Relaxed structures from a DFT study of these cases:
- bis(ethylcyclopentadienyl)ruthenium adsorbed on a full inhibitor layer of butanethiol (bound by BuSH + OH* → C4H9S* + H2O; 3.8 per nm²) on a disordered RuO2 layer on Ru(0001), with 3.8 OH per nm² (a model of ruthenium's native oxide)
- the reaction [C4H9S]* + Ru(EtCp)2 → EtCp* + [C4H9S]Ru(EtCp) (Ru(EtCp)2 = bis(ethylcyclopentadienyl)ruthenium) at a full inhibitor layer of butanethiol (bound by BuSH + OH* → C4H9S* + H2O; 3.8 per nm²) on a disordered RuO2 layer on Ru(0001), with 3.8 OH per nm² (a model of ruthenium's native oxide)
- bis(ethylcyclopentadienyl)ruthenium adsorbed on a full inhibitor layer of butanethiol (bound by BuSH + OH* → C4H9S* + H2O; 3.8 per nm²), less one molecule per cell, on a disordered RuO2 layer on Ru(0001), with 3.8 OH per nm² (a model of ruthenium's native oxide)
- the reaction Ru(EtCp)2 → C14H17Ru* + H* (by C-H scission; Ru(EtCp)2 = bis(ethylcyclopentadienyl)ruthenium) at a full inhibitor layer of butanethiol (bound by BuSH + OH* → C4H9S* + H2O; 3.8 per nm²), less one molecule per cell, on a disordered RuO2 layer on Ru(0001), with 3.8 OH per nm² (a model of ruthenium's native oxide)
- the reaction [C4H9S]* + Ru(EtCp)2 → EtCp* + [C4H9S]Ru(EtCp) (Ru(EtCp)2 = bis(ethylcyclopentadienyl)ruthenium) at a full inhibitor layer of butanethiol (bound by BuSH + OH* → C4H9S* + H2O; 3.8 per nm²), less one molecule per cell, on a disordered RuO2 layer on Ru(0001), with 3.8 OH per nm² (a model of ruthenium's native oxide)
- the reaction O-H* + Ru(EtCp)2 → O-Ru(EtCp)* + EtCpH (Ru(EtCp)2 = bis(ethylcyclopentadienyl)ruthenium) at a full inhibitor layer of butanethiol (bound by BuSH + OH* → C4H9S* + H2O; 3.8 per nm²), less one molecule per cell, on a disordered RuO2 layer on Ru(0001), with 3.8 OH per nm² (a model of ruthenium's native oxide)

They can include metastable forms and reference structures, such as a clean host or a free molecule. Learned potentials proposed many of the starting structures, and made any amorphous part.

A slab (C34H64O30Ru92S5, net moment 2.9 μB), relaxed in r2SCAN+rVV10 with the first 25 atoms held:
225
Lattice="13.485 0 0 -6.7425 11.6784 0 0 0 32.5" pbc="T T F"
Ru 1.348 0.779 6
Ru 4.045 0.779 6
Ru 6.742 0.779 6
Ru 9.439 0.779 6
Ru 12.136 0.779 6
Ru 0 3.114 6
Ru 2.697 3.114 6
Ru 5.394 3.114 6
Ru 8.091 3.114 6
Ru 10.788 3.114 6
Ru -1.349 5.45 6
Ru 1.348 5.45 6
Ru 4.045 5.45 6
Ru 6.742 5.45 6
Ru 9.439 5.45 6
Ru -2.697 7.786 6
Ru 0 7.786 6
Ru 2.697 7.786 6
Ru 5.394 7.786 6
Ru 8.091 7.786 6
Ru -4.046 10.121 6
Ru -1.349 10.121 6
Ru 1.348 10.121 6
Ru 4.045 10.121 6
Ru 6.742 10.121 6
Ru 5.39 1.563 8.027
Ru 1.341 3.905 8.032
Ru 6.742 3.879 8.046
Ru 9.425 3.879 8.035
Ru -2.681 6.226 8.019
Ru -0.02 6.247 8.036
Ru -4.05 8.544 8.049
Ru -1.349 8.568 8.047
Ru 1.346 8.568 8.031
Ru 6.753 8.554 8.022
Ru -5.368 10.921 8.038
Ru -2.708 10.89 8.034
Ru 0.01 1.543 8.06
Ru 8.094 1.542 8.081
Ru 10.773 1.535 8.089
Ru 2.681 1.563 8.068
Ru -1.364 3.895 8.058
Ru 4.044 3.9 8.053
Ru 2.722 6.234 8.05
Ru 5.399 6.222 8.054
Ru 8.085 6.248 8.05
Ru 4.068 8.598 8.07
Ru -0.012 10.901 8.068
Ru 2.71 10.889 8.096
Ru 5.387 10.91 8.054
Ru 9.423 5.438 10.031
Ru 1.332 5.529 10.044
Ru 6.832 10.199 10.023
Ru 6.665 0.764 10.129
Ru 4.047 0.875 10.134
Ru 5.374 3.099 10.105
Ru 8.117 3.053 10.127
Ru 10.744 3.09 10.09
Ru -0.022 3.176 10.067
Ru 2.606 3.16 10.135
Ru 6.763 5.408 10.096
Ru 4.086 5.482 10.144
Ru -2.698 7.725 10.085
Ru 5.407 7.722 10.135
Ru -0.026 7.797 10.119
Ru 2.754 7.797 10.091
Ru -3.976 10.049 10.114
Ru 1.238 10.024 10.137
Ru 1.319 0.831 10.191
Ru 12.171 0.84 10.151
Ru -1.305 5.457 10.181
Ru 8.163 7.791 10.18
Ru -1.315 10.126 10.154
Ru 9.405 0.853 10.251
Ru 4.242 10.083 10.266
O 2.565 10.721 11.405
O -0.689 4.246 11.716
O -2.775 9.779 11.85
O 8.757 2.128 11.874
O 9.382 5.178 11.927
O 4.043 1.395 12.007
O 1.179 5.991 12.046
O 2.909 7.942 12.044
O 6.513 0.582 12.08
O 12.163 1.196 12.085
O 2.217 3.447 12.077
O 6.742 5.26 12.074
O 5.517 7.548 12.095
O 1.39 1.021 12.233
Ru 6.834 8.954 12.226
O 5.128 10.046 12.153
Ru 4.116 3.325 12.336
O 4.138 5.354 12.325
O 8.389 7.609 12.297
Ru -3.826 11.523 12.341
Ru 6.612 11.403 12.369
Ru 1.619 9.299 12.645
Ru -2.229 5.393 12.703
Ru -0.306 7.379 12.657
Ru -3.033 7.921 12.666
Ru -0.879 10.434 12.8
Ru 7.018 2.311 12.904
O -5.315 10.248 12.877
O 10.826 3.471 12.998
Ru 0.806 4.405 13.146
Ru 8.157 5.774 13.283
Ru 2.66 6.397 13.324
Ru 5.694 6.182 13.419
O 5.434 3.088 13.583
O -1.457 8.61 13.584
O -0.622 5.717 13.765
O 1.219 7.772 13.841
O 0.655 10.403 13.809
O 10.285 0.79 13.875
Ru 11.818 1.977 13.926
Ru 9.37 2.466 13.917
O 8.043 3.914 13.881
O -3.436 6.386 13.89
O -0.068 2.979 14.026
H 4.335 10.397 14.134
S -2.4 11.574 14.221
O 4.199 6.998 14.292
S 12.969 0.029 14.734
S 2.419 4.576 14.799
H 7.945 8.825 14.808
S 7.538 1.31 14.9
O 6.875 6.289 14.916
H -3.116 9.439 15.031
C 4.964 10.425 15.022
H 5.491 9.464 15.069
H 2.345 9.863 15.316
H -4.266 10.754 15.317
C -3.217 10.465 15.39
H -2.822 5.042 15.453
H 5.77 2.499 15.892
S 10.676 2.669 15.87
H 0.17 6.385 15.891
H -3.939 6.969 15.936
C 8.072 8.663 15.868
H 3.352 8.636 16.033
H -1.287 4.47 16.088
H 4.03 6.706 16.127
C 6.804 2.338 16.206
H 7.313 3.305 16.225
C -2.371 4.402 16.21
C 2.95 9.639 16.199
C 4.101 10.634 16.25
H 3.713 11.655 16.251
H 0.808 4.049 16.426
H 5.567 4.647 16.403
C 1.568 4.839 16.391
H 1.728 6.975 16.412
C 8.937 7.678 16.478
C 0.97 6.214 16.616
H -0.612 10.228 16.587
H -1.577 8.786 16.77
H 6.756 10.204 16.774
C -2.726 10.598 16.819
C 7.439 9.381 16.897
C 4.635 6.495 16.998
Ru 6.907 7.227 17.042
H 2.32 4.604 17.147
C -1.463 9.814 17.138
H -2.588 11.658 17.068
H 4.679 10.513 17.178
C 5.186 5.131 17.305
H 6.432 0.595 17.402
H 8.887 0.865 17.412
H 1.314 8.867 17.376
C 2.049 9.67 17.417
C 6.87 1.59 17.532
H -3.531 10.241 17.468
H 1.497 10.607 17.466
C 10.686 4.805 17.613
H 4.412 4.46 17.725
H 9.591 4.832 17.672
H -2.456 5.837 17.763
C 8.814 7.8 17.883
C 0.439 6.366 18.043
C 4.912 7.391 18.021
C 8.277 1.455 18.1
H 8.758 2.436 18.119
H -0.155 7.283 18.098
H 4.493 8.38 18.135
C 7.863 8.846 18.157
H 6.225 2.109 18.251
H -0.253 5.548 18.254
C 6.259 5.523 18.298
H 2.609 9.572 18.354
H -1.171 3.747 18.543
H 7.536 3.818 18.507
H -4.157 7.206 18.625
C -1.208 9.81 18.641
H 10.778 2.94 18.691
C -2.237 3.926 18.727
C 5.899 6.781 18.857
H 2.217 7.217 18.948
H -0.255 9.352 18.907
H -1.207 10.829 19.04
H -5.425 11.468 18.965
C 7.101 4.602 19.121
C 1.516 6.399 19.122
H 2.095 5.473 19.153
H -2 9.26 19.159
C 8.311 0.838 19.49
H 7.941 5.172 19.529
C 7.514 9.428 19.488
H 6.438 9.624 19.531
H 1.133 11.516 19.493
C -5.212 10.733 19.744
H 6.276 7.178 19.787
H -4.134 10.563 19.756
H 9.336 0.754 19.86
H 5.476 3.382 19.923
C -2.427 4.543 20.105
H 1.075 6.539 20.112
H 7.746 1.443 20.202
H -1.93 5.516 20.17
C 6.305 3.995 20.281
H 9.998 4.698 20.321
H 7.744 8.71 20.279
H -5.501 11.16 20.705
H 6.938 3.369 20.912
H -2.02 3.907 20.893
H 5.882 4.785 20.907

A slab (C27H54O30Ru92S5, net moment 1.6 μB), relaxed in r2SCAN+rVV10 with the first 25 atoms held:
208
Lattice="13.485 0 0 -6.7425 11.6784 0 0 0 32.5" pbc="T T F"
Ru 1.348 0.779 6
Ru 4.045 0.779 6
Ru 6.742 0.779 6
Ru 9.439 0.779 6
Ru 12.136 0.779 6
Ru 0 3.114 6
Ru 2.697 3.114 6
Ru 5.394 3.114 6
Ru 8.091 3.114 6
Ru 10.788 3.114 6
Ru -1.349 5.45 6
Ru 1.348 5.45 6
Ru 4.045 5.45 6
Ru 6.742 5.45 6
Ru 9.439 5.45 6
Ru -2.697 7.786 6
Ru 0 7.786 6
Ru 2.697 7.786 6
Ru 5.394 7.786 6
Ru 8.091 7.786 6
Ru -4.046 10.121 6
Ru -1.349 10.121 6
Ru 1.348 10.121 6
Ru 4.045 10.121 6
Ru 6.742 10.121 6
Ru 5.388 1.559 8.042
Ru 1.348 3.9 8.032
Ru 6.738 3.867 8.025
Ru 9.422 3.875 8.027
Ru -2.671 6.228 8.01
Ru -0.015 6.243 8.038
Ru 2.717 6.24 8.047
Ru 5.391 6.236 8.038
Ru 8.091 6.253 8.018
Ru -4.044 8.552 8.034
Ru -1.338 8.572 8.049
Ru 1.354 8.568 8.038
Ru 6.741 8.56 8.022
Ru -5.371 10.919 8.04
Ru -2.704 10.89 8.043
Ru 0.003 1.542 8.062
Ru 8.093 1.533 8.085
Ru 10.773 1.532 8.092
Ru 2.68 1.566 8.079
Ru -1.361 3.895 8.055
Ru 4.042 3.896 8.061
Ru 4.074 8.591 8.085
Ru -0.01 10.898 8.075
Ru 2.711 10.89 8.099
Ru 5.388 10.912 8.062
Ru 6.775 5.399 10.015
Ru 9.44 5.441 9.996
Ru 1.345 5.518 10.048
Ru 6.827 10.217 10.046
Ru 4.039 0.86 10.145
Ru 8.102 3.033 10.13
Ru 5.392 3.088 10.118
Ru 10.74 3.091 10.079
Ru -0.025 3.173 10.07
Ru 4.079 5.469 10.115
Ru -2.695 7.731 10.07
Ru -0.013 7.788 10.128
Ru 2.766 7.789 10.115
Ru 8.165 7.785 10.132
Ru 1.241 10.022 10.147
Ru -3.988 10.058 10.106
Ru 1.305 0.825 10.177
Ru 6.665 0.76 10.151
Ru 12.168 0.835 10.182
Ru 2.617 3.166 10.158
Ru -1.299 5.451 10.183
Ru 5.414 7.697 10.179
Ru -1.317 10.112 10.177
Ru 9.401 0.856 10.26
Ru 4.238 10.063 10.278
O 2.577 10.726 11.406
O -0.677 4.237 11.726
O -2.75 9.828 11.833
O 8.706 2.178 11.919
O 6.869 5.058 11.94
O 9.464 5.133 11.885
O 6.482 0.666 12.099
O 12.022 1.151 12.136
O 4.03 1.312 12.056
O 2.246 3.333 12.112
O 1.227 5.95 12.067
O 5.593 7.441 12.144
O 2.965 7.91 12.084
O 1.299 0.982 12.226
O 4.056 5.244 12.237
O 8.429 7.647 12.179
Ru 6.806 8.933 12.222
O 5.063 9.972 12.187
Ru -3.921 11.492 12.34
Ru 4.149 3.208 12.387
Ru 6.504 11.379 12.402
Ru -2.99 7.953 12.619
Ru -2.187 5.41 12.695
Ru -0.246 7.359 12.658
Ru 1.66 9.29 12.653
Ru -0.858 10.49 12.832
Ru 6.94 2.516 12.862
O -5.402 10.233 12.877
O 10.839 3.54 13.156
Ru 0.838 4.369 13.168
Ru 8.193 5.836 13.152
Ru 5.675 5.837 13.25
Ru 2.682 6.361 13.338
O -1.399 8.621 13.527
O 5.485 3.67 13.62
O -0.576 5.711 13.786
O -3.448 6.434 13.809
O 1.267 7.761 13.847
O 0.685 10.411 13.8
O 8.066 3.999 13.877
Ru 11.774 1.997 14
Ru 9.358 2.528 14.003
O -0.061 2.931 13.983
O 10.21 0.829 14.09
H 4.396 10.344 14.262
S -2.596 11.38 14.291
O 4.381 6.804 14.436
O 7.01 6.769 14.418
S 12.989 0.06 14.779
S 7.352 1.466 14.851
S 2.353 4.625 14.891
H -3.094 9.101 14.956
H -4.475 10.204 15.105
C 5.022 10.445 15.149
H 5.592 9.512 15.247
H -2.563 5.048 15.314
C -3.409 10.089 15.306
H 2.361 10.149 15.341
H 5.469 2.559 15.72
Ru 5.668 6.755 15.94
H 0.739 7.028 15.906
S 10.659 2.741 15.952
H 6.917 3.517 16.004
H 0.264 4.627 15.956
H 3.196 8.778 16.039
C 6.501 2.51 16.076
C -2.46 4.494 16.243
C 2.901 9.817 16.232
C 1.233 4.989 16.294
H 10.582 0.059 16.402
C 4.143 10.688 16.364
H -1.411 4.517 16.538
H -0.977 10.557 16.605
C 1.143 6.44 16.732
H -1.445 8.89 16.822
C -3.1 10.255 16.784
H 2.146 6.838 16.923
H 1.574 4.328 17.094
H 9.108 4.948 17.086
H -3.335 11.279 17.095
H 1.077 9.284 17.241
C -1.667 9.91 17.159
C 10.163 5.088 17.343
H -3.15 6.173 17.339
H 8.16 7.248 17.281
H -3.788 9.601 17.338
H 4.678 10.483 17.299
H 6.234 0.865 17.432
C 1.96 9.896 17.418
H 8.664 1.455 17.545
C 6.562 1.909 17.472
H 4.321 3.989 17.459
C 7.128 7.042 17.522
H 6.229 9.081 17.537
H 7.037 4.809 17.564
C 6.53 5.759 17.616
C 6.093 8.014 17.625
H 1.621 10.924 17.575
C 5.108 5.925 17.827
H -0.721 6.171 17.773
C 4.853 7.332 17.853
H 3.148 5.171 18.005
C 0.262 6.611 17.972
H 3.892 7.803 17.994
C 7.923 1.998 18.141
H 5.823 2.43 18.094
H 8.255 3.041 18.132
H 0.08 7.676 18.124
C 4.166 4.82 18.153
H 2.43 9.561 18.351
H 10.34 3.447 18.724
C 10.463 4.534 18.731
C -1.437 10.037 18.658
H -0.402 9.831 18.935
H -1.965 4.714 18.96
H -1.677 11.046 19.006
H 1.005 4.952 19.191
H -2.075 9.341 19.21
C 0.838 6.029 19.258
H 1.795 6.499 19.501
H 7.62 0.423 19.598
C 7.913 1.475 19.569
C 4.337 4.351 19.6
H 8.531 4.942 19.637
H 3.665 3.52 19.821
H 5.361 4.018 19.787
C 9.59 5.15 19.814
H 9.706 6.237 19.841
H 8.897 1.56 20.034
H 0.164 6.201 20.1
H 7.202 2.031 20.186
H 4.12 5.161 20.299
H 9.843 4.762 20.802

A slab (C23H46O30Ru91S4, net moment 2.6 μB), relaxed in r2SCAN+rVV10 with the first 25 atoms held:
194
Lattice="13.485 0 0 -6.7425 11.6784 0 0 0 32.5" pbc="T T F"
Ru 1.348 0.779 6
Ru 4.045 0.779 6
Ru 6.742 0.779 6
Ru 9.439 0.779 6
Ru 12.136 0.779 6
Ru 0 3.114 6
Ru 2.697 3.114 6
Ru 5.394 3.114 6
Ru 8.091 3.114 6
Ru 10.788 3.114 6
Ru -1.349 5.45 6
Ru 1.348 5.45 6
Ru 4.045 5.45 6
Ru 6.742 5.45 6
Ru 9.439 5.45 6
Ru -2.697 7.786 6
Ru 0 7.786 6
Ru 2.697 7.786 6
Ru 5.394 7.786 6
Ru 8.091 7.786 6
Ru -4.046 10.121 6
Ru -1.349 10.121 6
Ru 1.348 10.121 6
Ru 4.045 10.121 6
Ru 6.742 10.121 6
Ru 5.391 1.56 8.028
Ru 1.341 3.899 8.03
Ru 6.74 3.871 8.035
Ru 9.426 3.871 8.027
Ru -2.673 6.227 8.009
Ru -0.018 6.246 8.033
Ru 2.72 6.238 8.046
Ru 5.394 6.23 8.042
Ru 8.086 6.25 8.02
Ru -4.048 8.55 8.034
Ru -1.34 8.572 8.045
Ru 1.35 8.567 8.034
Ru 6.744 8.563 8.029
Ru -5.373 10.923 8.046
Ru -2.706 10.889 8.041
Ru 0.002 1.541 8.073
Ru 8.095 1.536 8.082
Ru 10.779 1.53 8.099
Ru 2.682 1.563 8.08
Ru -1.362 3.894 8.061
Ru 4.041 3.895 8.053
Ru 4.069 8.596 8.077
Ru -0.01 10.899 8.069
Ru 2.715 10.889 8.101
Ru 5.388 10.92 8.07
Ru 6.766 5.408 10.041
Ru 9.433 5.437 9.991
Ru 1.336 5.521 10.036
Ru 6.822 10.248 10.048
Ru 6.667 0.764 10.137
Ru 4.053 0.878 10.147
Ru 8.115 3.04 10.122
Ru 5.375 3.095 10.103
Ru 10.743 3.089 10.094
Ru -0.026 3.179 10.076
Ru 2.599 3.164 10.148
Ru 4.087 5.472 10.127
Ru -2.692 7.731 10.067
Ru -0.017 7.792 10.12
Ru 2.759 7.795 10.099
Ru 8.17 7.767 10.137
Ru 1.241 10.022 10.142
Ru -3.997 10.05 10.101
Ru 1.32 0.835 10.194
Ru 12.179 0.833 10.227
Ru -1.301 5.45 10.187
Ru 5.401 7.702 10.152
Ru -1.315 10.113 10.169
Ru 9.407 0.851 10.256
Ru 4.249 10.069 10.292
O 2.574 10.723 11.411
O -0.649 4.234 11.733
O -2.705 9.816 11.826
O 8.763 2.127 11.876
O 9.458 5.129 11.874
O 4.053 1.378 12.043
O 6.787 5.117 11.99
O 1.176 5.951 12.045
O 6.505 0.608 12.097
O 2.218 3.409 12.105
O 5.548 7.497 12.131
O 2.938 7.944 12.076
O 1.371 0.981 12.242
O 12.126 1.119 12.232
O 8.427 7.603 12.181
Ru 6.851 8.92 12.2
O 5.116 9.993 12.204
Ru 4.11 3.299 12.344
O 4.106 5.324 12.283
Ru -3.825 11.51 12.323
Ru 6.582 11.358 12.413
Ru -2.993 7.938 12.624
Ru -2.2 5.382 12.688
Ru -0.284 7.366 12.651
Ru 1.632 9.312 12.656
O -5.267 10.216 12.735
Ru -0.847 10.468 12.811
Ru 7.017 2.357 12.885
O 10.856 3.46 12.996
Ru 0.815 4.412 13.215
Ru 8.171 5.805 13.162
Ru 5.728 6.036 13.318
Ru 2.639 6.374 13.264
O -1.417 8.62 13.544
O 5.456 3.207 13.59
O 8.056 3.958 13.81
O -0.61 5.731 13.794
O -3.434 6.411 13.806
O 1.237 7.761 13.836
O 0.683 10.416 13.826
Ru 9.377 2.515 13.948
O 10.261 0.824 14.019
Ru 11.798 1.992 14.064
O -0.071 2.973 14.063
H 4.366 7.951 14.141
S -2.479 11.467 14.268
O 4.264 7.018 14.393
O 7.124 6.646 14.516
H 7.243 9.205 14.642
H 1.189 0.14 14.652
C -6.547 11.414 14.805
S 7.475 1.432 14.926
S 2.407 4.678 14.853
H -3.276 9.27 14.879
C 6.613 10.043 14.926
H -2.147 5.086 15.319
C -2.954 10.155 15.435
C 12.644 0.488 15.507
C 5.398 9.915 15.625
H -0.843 9.882 15.773
H 5.652 2.524 15.948
S 10.578 2.879 15.929
H 8.796 5.131 15.877
H 4.916 8.975 15.854
H 7.095 3.544 16.027
H -3.82 10.53 15.987
C 4.957 11.166 16.014
H 1.173 6.33 16.076
H -1.942 7.719 16.138
H -0.504 1.267 16.19
C 6.723 2.526 16.167
C -2.617 4.657 16.2
H 9.814 0.392 16.264
H 2.604 9.63 16.29
C -1.774 9.833 16.347
C 1.756 5.454 16.368
H -3.714 6.461 16.416
C 9.591 5.396 16.578
H 3.597 6.491 16.724
H 1.089 4.723 16.836
C 3.732 11.405 16.827
H -1.884 4.687 17.014
C -1.88 8.442 16.959
H -1.7 10.595 17.132
H 0.243 8.227 17.245
C 2.953 10.146 17.19
C 2.944 5.796 17.261
H 3.534 4.888 17.429
H -2.807 8.35 17.538
H 6.744 0.91 17.589
C 7.005 1.974 17.557
H 7.089 5.868 17.588
H 10.745 0.286 17.732
H 8.079 2.035 17.768
C -0.675 8.122 17.828
H 3.555 9.446 17.774
H 2.072 10.406 17.78
C 9.106 5.184 18.005
H 8.859 4.129 18.167
H -0.712 7.101 18.215
H 8.153 7.118 18.209
C 7.894 6.06 18.302
H 5.145 2.58 18.441
H 2.007 7.329 18.449
H 6.403 3.796 18.531
C 6.216 2.722 18.627
C 2.55 6.393 18.607
H 9.916 5.42 18.706
H -0.604 8.801 18.683
H 4.469 7.328 18.982
H 1.858 5.717 19.123
H 7.507 5.896 19.309
C 3.774 6.646 19.478
H 4.314 5.716 19.672
C 6.567 2.261 20.034
H 6.378 1.191 20.156
H 7.625 2.436 20.247
H 3.502 7.085 20.439
H 5.983 2.791 20.788

A molecule (C11H18RuS), relaxed in r2SCAN+rVV10:
31
C11H18RuS
C 2.578 1.63 0.809
C 1.556 2.6 0.236
C 0.383 1.877 -0.417
C -0.731 2.72 -1.003
S -1.928 1.525 -1.698
H 2.124 0.99 1.569
H 2.978 0.979 0.028
H 3.416 2.156 1.268
H 2.028 3.252 -0.506
H 1.171 3.252 1.026
H 0.822 1.241 -1.239
H -0.057 1.202 0.363
H -0.36 3.382 -1.79
H -1.21 3.336 -0.238
Ru -0.615 -0.221 -1.087
C 0.401 -2.019 -0.34
C -0.992 -2.018 -0.004
C -1.59 -2.126 1.361
C -0.772 -1.46 2.46
C -1.736 -1.984 -1.241
C -0.8 -1.905 -2.321
C 0.525 -1.92 -1.753
H 1.218 -2.013 0.364
H -2.595 -1.698 1.333
H -1.717 -3.191 1.597
H -1.268 -1.56 3.426
H -0.645 -0.397 2.251
H 0.219 -1.908 2.549
H -2.813 -2.004 -1.326
H -1.038 -1.852 -3.372
H 1.45 -1.866 -2.307
